Computed values

L12 Ni3Si, +1% biaxial strain in the (110) plane by MS-PBEl → electronic density of states near the Fermi level (within about 0.2 eV) 0.562 states/eV per atom, average Fermi velocity 1.606 10⁵ m/s, strain energy 3.017 meV/atom, mean in-plane stress σ∥ (positive = tensile) 4.552 GPa
Nb3SbC (Cmcm) by PBEsol → electronic density of states near the Fermi level (within about 0.2 eV) 0.594 states/eV per atom
L21 GaMnCo2 by MGGAC → electronic density of states near the Fermi level (within about 0.2 eV) 0.683 states/eV per atom, average Fermi velocity 2.307 10⁵ m/s, spin polarization P close to the Fermi level 8.97 %, maximum atom-resolved spin moment 3.121 μB; vs experimental value: ordered moment 3 μB (L21, for Mn)
AuNiAg2 (No. 123), at 1.5 GPa by HSE06 (remark: doubtful: the average over energy may be far from the value at the Fermi level itself, and can even change the other way) → electronic density of states near the Fermi level (within about 0.2 eV) 0.385 states/eV per atom
Bi2NiMn6 (No. 189), -3% biaxial strain in the (10-10) plane by r2SCAN → electronic density of states near the Fermi level (within about 0.2 eV) 0.281 states/eV per atom, maximum atom-resolved spin moment 4.131 μB, strain energy 8.585 meV/atom, mean in-plane stress σ∥ (positive = tensile) -2.386 GPa
HfCr4Al3 (P4/mmm) by HSE06 (remark: doubtful: it relaxed to a cell whose proportions differ from the given one's by over 8%) → electronic density of states near the Fermi level (within about 0.2 eV) 0.281 states/eV per atom, spin polarization P close to the Fermi level -50.64 %, GH 76.88 GPa, Hill-averaged Young's modulus 177.0 GPa, single-crystal elastic constant C11 144.3 GPa, single-crystal elastic constant C12 35.40 GPa
ZrCrAl6 (P4/mmm) by optB88-vdW+SOC → electronic density of states near the Fermi level (within about 0.2 eV) 0.423 states/eV per atom, maximum atom-resolved spin moment 1.810 μB, maximum absolute site-resolved orbital moment m_orb 0.009 μB
1T-TiSe2 (No. 164) by LDA → electronic density of states near the Fermi level (within about 0.2 eV) 0.346 states/eV per atom, average Fermi velocity 3.568 10⁵ m/s
Ti3MnFe2 (P4/mmm) by optB88-vdW (remark: doubtful) → electronic density of states near the Fermi level (within about 0.2 eV) 0.631 states/eV per atom, maximum atom-resolved spin moment 0.308 μB
Zr2N2Te (No. 164) by r2SCAN-L → electronic density of states near the Fermi level (within about 0.2 eV) 0.115 states/eV per atom
NiAgAl3 (Cm), on the lattice of NiAgIr3 by r2SCAN → electronic density of states near the Fermi level (within about 0.2 eV) 0.365 states/eV per atom
Al3Co3NbTa (No. 99), -1% biaxial strain in the (001) plane by MS-B86bl → electronic density of states near the Fermi level (within about 0.2 eV) 0.856 states/eV per atom, strain energy 2.116 meV/atom, mean in-plane stress σ∥ (positive = tensile) -2.522 GPa
Pt2BaB2 (No. 139) by r2SCAN → electronic density of states near the Fermi level (within about 0.2 eV) 0.269 states/eV per atom
B19 PtV by TPSS → electronic density of states near the Fermi level (within about 0.2 eV) 1.003 states/eV per atom, average Fermi velocity 3.169 10⁵ m/s
La2AuAgSi2 (P-6m2) by PBEsol → electronic density of states near the Fermi level (within about 0.2 eV) 0.559 states/eV per atom
FeSnAl (I4mm) by WC → electronic density of states near the Fermi level (within about 0.2 eV) 0.208 states/eV per atom, average Fermi velocity 5.524 10⁵ m/s, spin polarization P close to the Fermi level 80.52 %, maximum atom-resolved spin moment 1.171 μB
AuNb8 (No. 139) by r2SCAN → electronic density of states near the Fermi level (within about 0.2 eV) 0.857 states/eV per atom
BaBiF6 (R-3m), at 8 GPa by PBEsol → electronic density of states near the Fermi level (within about 0.2 eV) 0.371 states/eV per atom
Al4Sb3Se (No. 65), on the lattice of Sc4Sb3Se by SCAN → electronic density of states near the Fermi level (within about 0.2 eV) 0.447 states/eV per atom
GaNb4C2 (No. 166), -2% uniaxial strain along [11-20] by r2SCAN → electronic density of states near the Fermi level (within about 0.2 eV) 0.414 states/eV per atom, strain energy 5.072 meV/atom, σ (uniaxial, tension positive) -5.811 GPa
Ga3AgEu (No. 107) by r2SCAN (remark: not the ground state) → electronic density of states near the Fermi level (within about 0.2 eV) 0.898 states/eV per atom, spin polarization P close to the Fermi level 64.38 %, maximum atom-resolved spin moment 6.475 μB
Co5VNb4 (No. 123) by BEEF-vdW → electronic density of states near the Fermi level (within about 0.2 eV) 1.101 states/eV per atom
AgCo8 (No. 139), on the lattice of Ir8Ag by r2SCAN → electronic density of states near the Fermi level (within about 0.2 eV) 0.981 states/eV per atom, spin polarization P close to the Fermi level -70.82 %, maximum atom-resolved spin moment 2.096 μB
Pd2La3Ge4 (No. 12), +1% uniaxial strain along [010] by MVS → electronic density of states near the Fermi level (within about 0.2 eV) 0.477 states/eV per atom